Computed values

Within PBEsol, Sn₂Ca₃Sr₃O in P3m1 (1 + 1 superlattice) is found to have a B0 of 35 GPa. BiLuYO₂ in Cmmm (1 + 1 superlattice) was studied in MACE-MPA-0 (machine-learned potential), where its B0 equals 65 GPa. AlNiCoZrY in Pmm2 (1 + 1 superlattice) was studied in PET-OMat-S (machine-learned potential), where its B0 equals 110 GPa. Within PET-OMAD-S (machine-learned potential), PtSiGe in P4/mmm (2 + 2 superlattice) is found to have a B0 of 128 GPa. Within EAM (force field), Al₆TiZr in I4mm (1 + 1 superlattice) is found to have a B0 of 70 GPa. PdPtSi in P4/nmm (1 + 1 superlattice) was studied in r2SCAN, where its B0 equals 199 GPa. Within MACE-MPA-0 (machine-learned potential), MoVB₃ in C2/m (2 + 2 superlattice) is found to have a B0 of 340 GPa. AuCoCaGe₂ in I4̄m2 was studied in PET-OMat-S (machine-learned potential), where its B0 equals 78 GPa. AlKSb in C2/m was studied in PET-OMAD-S (machine-learned potential), where its B0 equals 24 GPa. In₂AsP in P4/mmm (1 + 1 superlattice) was studied in PBEsol, where its B0 equals 77 GPa. Within PET-MAD-S 1.6 (machine-learned potential), Zr2CN in P4/mmm (1 + 1 superlattice) is found to have a B0 of 212 GPa. Cu₆SrBaSi₂ in P2₁/m (2 + 2 superlattice) was studied in SevenNet-0 (machine-learned potential), where its B0 equals 63 GPa.